First-principles data

## tetragonal intermetallic Fe6GaIn [P4/mmm]
r2SCAN results
single-crystal elastic constant C13: 128.7 GPa
single-crystal elastic constant C33: 169.7 GPa
single-crystal elastic constant C44: 112.1 GPa
maximum site-projected spin moment: 2.695 Bohr magnetons
isotropic Poisson ratio (VRH): 0.342

## rhombohedral lanthanum gallium telluride La2GaTe [R-3m]
PBEsol results
single-crystal elastic constant C13: 47.89 GPa
single-crystal elastic constant C33: 82.47 GPa
single-crystal elastic constant C44: 45.91 GPa
isotropic Poisson ratio (VRH): 0.326
polycrystalline longitudinal sound velocity: 3.650 km/s
transverse elastic wave velocity in the polycrystal: 1.856 km/s

## rhombohedral lithium molybdenum oxide Li6MoO6 [R-3]
r2SCAN results
single-crystal elastic constant C13: 37.01 GPa
single-crystal elastic constant C33: 123.3 GPa
single-crystal elastic constant C44: 58.99 GPa
isotropic Poisson ratio (VRH): 0.240
polycrystalline longitudinal sound velocity: 6.543 km/s
transverse elastic wave velocity in the polycrystal: 3.828 km/s

## 9R-ZnS
PBEsol results
single-crystal elastic constant C13: 46.42 GPa
single-crystal elastic constant C33: 148.0 GPa
single-crystal elastic constant C44: 29.08 GPa
isotropic Poisson ratio (VRH): 0.310
polycrystalline longitudinal sound velocity: 5.438 km/s
transverse elastic wave velocity in the polycrystal: 2.855 km/s
expt.: ZnS (phase not stated): Poisson's ratio 0.31 (ceramic, 293 K, polycrystal average computed from measured single-crystal data); ZnS (sphalerite, F-43m): transverse speed of sound 2.56 km/s (mean value for mineral); ZnS (β, F-43m): longitudinal speed of sound 5.51 km/s

## rhombohedral cobalt gallium germanide Co4Ga3Ge [R-3m], fixed Co4Ga3Sn cell
r2SCAN results
single-crystal elastic constant C13: 81.19 GPa
single-crystal elastic constant C33: 193.0 GPa
single-crystal elastic constant C44: 56.21 GPa
maximum site-projected spin moment: 0.856 Bohr magnetons
isotropic Poisson ratio (VRH): 0.298
polycrystalline longitudinal sound velocity: 4.882 km/s

## BaPbO2 [P4/mmm]
HSE06 results
single-crystal elastic constant C13: 54.63 GPa
single-crystal elastic constant C33: 156.7 GPa
single-crystal elastic constant C44: 38.16 GPa
isotropic Poisson ratio (VRH): 0.296
polycrystalline longitudinal sound velocity: 4.158 km/s
transverse elastic wave velocity in the polycrystal: 2.239 km/s

## trigonal Sr2CdZnO2S2 [P3m1]
HSEsol results
single-crystal elastic constant C13: 49.16 GPa
single-crystal elastic constant C33: 94.40 GPa
single-crystal elastic constant C44: 32.67 GPa
isotropic Poisson ratio (VRH): 0.306
polycrystalline longitudinal sound velocity: 4.868 km/s
transverse elastic wave velocity in the polycrystal: 2.572 km/s

## trigonal Ge3SeTe2 [P3m1]
r2SCAN results
single-crystal elastic constant C13: 19.25 GPa
single-crystal elastic constant C33: 29.85 GPa
single-crystal elastic constant C44: 27.21 GPa
isotropic Poisson ratio (VRH): 0.212
polycrystalline longitudinal sound velocity: 3.327 km/s
transverse elastic wave velocity in the polycrystal: 2.012 km/s

## tetragonal LiBSe2 [I-42d]
PBEsol results
single-crystal elastic constant C13: 48.25 GPa
single-crystal elastic constant C33: 65.37 GPa
single-crystal elastic constant C44: 44.10 GPa
isotropic Poisson ratio (VRH): 0.293
polycrystalline longitudinal sound velocity: 4.761 km/s
transverse elastic wave velocity in the polycrystal: 2.575 km/s

## Cr2Ru3Ga [P4/mmm]
PBEsol results
single-crystal elastic constant C13: 217.3 GPa
single-crystal elastic constant C33: 330.5 GPa
single-crystal elastic constant C44: 153.5 GPa
maximum site-projected spin moment: 1.504 Bohr magnetons
magnetocrystalline anisotropy energy (positive for an easy axis): 0.019 meV atom⁻¹
magnetocrystalline anisotropy energy density (positive for an easy axis): 0.238 MJ/m³

## HfPo [P63/mmc]
PBEsol results
single-crystal elastic constant C13: 62.03 GPa
single-crystal elastic constant C33: 175.4 GPa
single-crystal elastic constant C44: 69.84 GPa
isotropic Poisson ratio (VRH): 0.233
polycrystalline longitudinal sound velocity: 3.586 km/s
transverse elastic wave velocity in the polycrystal: 2.115 km/s

## Mo2NiCo [P4/mmm], on the lattice of Mo2RhCo
PBEsol results
single-crystal elastic constant C13: 140.4 GPa
single-crystal elastic constant C33: 293.1 GPa
single-crystal elastic constant C44: 137.4 GPa
maximum site-projected spin moment: 0.517 Bohr magnetons
isotropic Poisson ratio (VRH): 0.290